Calculated properties

formula	case	theory	remark	result
a-HfO2 (6.7 OH/nm²)	reaction [C5H7O2]* + Hf(NO3)4 → NO3* + [C5H7O2]Hf(NO3)3* at a full inhibitor layer of acetylacetone (enol) (bound by Hacac + OH* → C5H7O2* + H2O; 3.3 per nm²), 1.19 nm² cell	optB88-vdW//r2SCAN+rVV10	not checked against measurements; one patch of a glass that a learned potential made	reaction energy from the separated reactants to the adsorbed products -1.10 eV
clean TiN(100)	Mo(CO)6 adsorbed on a full inhibitor layer of acetic acid (bound by AcOH → C2H3O2* + ½ H2; 5.6 per nm²), 1.78 nm² cell	r2SCAN+rVV10	not checked against measurements	energy of molecular adsorption, with negative values meaning bound -0.50 eV